DFT results

low-density non-crystalline InGaZnO4 (mass density 4.75 g/cm³), O atom (neighbours Ga at 1.83 Å (which has 4 O), Zn at 1.98 Å (4 O), In at 2.18 Å (3 O); 3.72 Å from the defect) at an O vacancy (charge 0; the missing O was bonded to 3 In; nearest metals In at 1.9 Å, In at 2.0 Å, In at 3.0 Å, Zn at 3.3 Å and In at 3.6 Å), 1 eV broadening, energy scale calibrated to ZnO's measured peak
functional: r²SCAN with half a core hole
remark: not checked against measurements; a learned potential made the glass
peak cross-section of the O K-edge absorption (1st of 4 peaks): 1.05 Mb
peak cross-section of the O K-edge absorption (2nd of 4 peaks): 0.99 Mb
peak cross-section of the O K-edge absorption (3rd of 4 peaks): 0.76 Mb
peak cross-section of the O K-edge absorption (4th of 4 peaks): 0.61 Mb